DFT results

Crystal & Case & Method & Remark & Reaction energy of the conversion [eV] \\
\hline
adsorbate-free In$_2$O$_3$(111) (bixbyite) & reaction In* + SiCl4(g) → [1 Si in In's place, with 1 Cl adsorbed]* + InCl3(g) at a top In atom (originally bonded to 5 O), 1.78 nm² cell & ωB97M-V//r2SCAN+rVV10 & not checked against measurements & -2.10 \\
bare wurtzite ZnO(10-10) & reaction Zn* + MoF6(g) → [1 Mo in Zn's place, with 4 F adsorbed]* + ZnF2(g) at a top Zn atom (originally bonded to 3 O), 1.34 nm² cell & ωB97M-V//r2SCAN+rVV10 & not checked against measurements & -1.90 \\
clean m-ZrO$_2$($\bar{1}$11) & reaction Zr* + SiF4(g) → [1 Si in Zr's place]* + ZrF4(g) at a top Zr atom (originally bonded to 6 O), 1.33 nm² cell & rev-vdW-DF2//r2SCAN+rVV10 & not checked against measurements & 1.96 \\
clean NiO(100) surface & reaction Ni* + BBr3(g) → [1 B in Ni's place, with 1 Br adsorbed]* + NiBr2(g) at a top Ni atom (originally bonded to 5 O), 1.38 nm² cell & RPBE//r2SCAN+rVV10 & not checked against measurements & -1.21 \\
bare a-Al$_2$O$_3$ & reaction Al* + SiF4(g) → [1 Si in Al's place, with 1 F adsorbed]* + AlF3(g) at a top Al atom (originally bonded to 3 O), 1.11 nm² cell & RPBE//r2SCAN+rVV10 & not checked against measurements; one patch of a glass that a learned potential made & -0.46 \\
clean m-HfO$_2$($\bar{1}$11) & reaction Hf* + 2 BCl3(g) → [2 B in Hf's place, with 2 Cl adsorbed]* + HfCl4(g) at a top Hf atom (originally bonded to 6 O), 1.31 nm² cell & r2SCAN+rVV10 & not checked against measurements & -4.74 \\
adsorbate-free rutile-type TiO$_2$(110) & reaction Ti* + MoF6(g) → [1 Mo in Ti's place, with 2 F adsorbed]* + TiF4(g) at a top Ti atom (originally bonded to 5 O), 1.15 nm² cell & HSE06-D3(BJ)//r2SCAN+rVV10 & not checked against measurements; sensitive to the slab's thickness & -2.48 \\
clean CuO(111) surface & reaction Cu* + SiCl4(g) → [1 Si in Cu's place, with 2 Cl adsorbed]* + CuCl2(g) at a top Cu atom (originally bonded to 3 O), 1.39 nm² cell & RPBE//r2SCAN+rVV10 & not checked against measurements; another spin state is close in energy; electrons also move or pair; its electronic state is in doubt; r2SCAN+rVV10 distorts this crystal's cell & -1.37 \\
adsorbate-free rutile-type SnO$_2$(110) & reaction Sn* + 2 BF3(g) → [2 B in Sn's place, with 2 F adsorbed]* + SnF4(g) at a top Sn atom (originally bonded to 5 O), 1.29 nm² cell & rev-vdW-DF2//r2SCAN+rVV10 & not checked against measurements; sensitive to the slab's thickness; the new atom lies far from the old one's site & 0.84 \\
clean MgO(100) surface & reaction Mg* + MoF6(g) → [1 Mo in Mg's place, with 4 F adsorbed]* + MgF2(g) at a top Mg atom (originally bonded to 5 O), 1.41 nm² cell & ωB97M-V//r2SCAN+rVV10 & not checked against measurements & -2.34 \\
clean Cu$_2$O(111) surface & reaction Cu* + BF3(g) → [1 B in Cu's place, with 2 F adsorbed]* + CuF(g) at a top Cu atom (originally bonded to 1 O), 1.24 nm² cell & r2SCAN+rVV10 & not checked against measurements; a state may be metastable; another spin state is close in energy; its electronic state is in doubt; the new atom lies far from the old one's site & 2.51 \\
bare Cr2O3(01-12) & reaction Cr* + AlCl3(g) → [1 Al in Cr's place]* + CrCl3(g) at a top Cr atom (originally bonded to 5 O), 1.32 nm² cell & r2SCAN+rVV10 & not checked against measurements & 0.38 \\
amorphous SiO$_2$ (1.4 free OH per nm²) & reaction Si* + HfCl4(g) → [1 Hf in Si's place]* + SiCl4(g) at a top Si atom (originally bonded to 4 O), 1.45 nm² cell & RPBE//r2SCAN+rVV10 & not checked against measurements; one patch of a glass that a learned potential made; the site is in a strained three-membered ring; the surface is metastable, as it has a lower form & 0.84 \\
adsorbate-free Y$_2$O$_3$(111) (bixbyite) & reaction Y* + AlCl3(g) → [1 Al in Y's place]* + YCl3(g) at a top Y atom (originally bonded to 5 O), 1.94 nm² cell & rev-vdW-DF2//r2SCAN+rVV10 & not checked against measurements & 0.64 \\
clean CaO(100) surface & reaction Ca* + B(CH3)3(g) → [1 B in Ca's place, with 1 CH3 adsorbed]* + Ca(CH3)2(g) at a top Ca atom (originally bonded to 5 O), 1.37 nm² cell & HSE06-D3(BJ)//r2SCAN+rVV10 & not checked against measurements & 4.67 \\
adsorbate-free β-Ga$_2$O$_3$(010) & reaction Ga* + TiCl4(g) → [1 Ti in Ga's place, with 1 Cl adsorbed]* + GaCl3(g) at a top Ga atom (originally bonded to 3 O), 1.37 nm² cell & ωB97M-V//r2SCAN+rVV10 & not checked against measurements; the surface is metastable, as it has a lower form & -2.28 \\